{"compound": "Na2Pb3HfS6", "space_group": "C2/m", "method": "DFT (r2SCAN)", "energy separation ΔE to the next valence band [eV]": 0.75}
{"compound": "BaSr2CrO5", "space_group": "I4/mcm", "method": "r2SCAN+U", "CBM effective mass [mₑ]": 2.90}